{"formula": "Ca3F2Sn", "sg": "Cmcm, #63", "xc": "r2SCAN", "remark": "has imaginary modes", "most imaginary phonon frequency [cm-1]": -14, "highest phonon frequency [cm-1]": 407}